crystal	symmetry	method	remark	K/μ	P-wave velocity VP [km s⁻¹]	transverse sound velocity [km s⁻¹]	average sound velocity [km s⁻¹]	T_Debye [K]	minimum phonon thermal conductivity [W m⁻¹ K⁻¹]
Au₂IrLa₄Pt	P2/m	r2SCAN	metallic, and in good metals electrons carry most of the heat	2.56	3.22	1.63	1.83	179	0.39
Ba4TiN4	P-1	r2SCAN	-	3.23	3.77	1.76	1.99	214	0.53
Ga₂NbZn	I4̄m2	r2SCAN	metallic, and in good metals electrons carry most of the heat	1.55	5.59	3.29	3.65	434	1.1
C₃La₃Mo	Cmcm	r2SCAN	metallic, and in good metals electrons carry most of the heat	2.14	4.79	2.57	2.87	314	0.75
Hf₂Nb₃P₂	C2/m	r2SCAN	metallic, and in good metals electrons carry most of the heat	2.07	5.54	3.00	3.35	385	0.96
PtRhSn₂Sr	P4/nmm	r2SCAN	metallic, and in good metals electrons carry most of the heat	2.73	4.02	2.00	2.24	236	0.56
m-tantalum trisulfide	-	r²SCAN+rVV10	metallic, and in good metals electrons carry most of the heat	1.48	3.84	2.29	2.54	285	0.66
K5AuO2I2	Pbam	r²SCAN+rVV10	-	1.60	3.45	2.02	2.24	222	0.46
C14H12CoN4	C2/c	r²SCAN+rVV10	-	1.68	4.57	2.63	2.92	393	1.1
Br₃Gd₅O₁₀Se₂	C2/m	r2SCAN	-	1.97	3.86	2.13	2.37	273	0.67
Ba2MgAg3Sn4	P-4m2	r2SCAN	metallic, and in good metals electrons carry most of the heat	2.26	3.49	1.84	2.06	204	0.44
Al₄La₆Pt₁₃	Im3̄m	r2SCAN	metallic, and in good metals electrons carry most of the heat	3.21	3.94	1.85	2.08	228	0.58